With SCAN, we obtain for cubic Ta1 Ti2 (Fd3̄m, #227) a magnetic moment of 0.69 μB per atom. With DFT-LDA, we obtain for tetragonal Mn1 S2 (P4₂/mnm, #136) a magnetic moment of 0.00 μB per atom.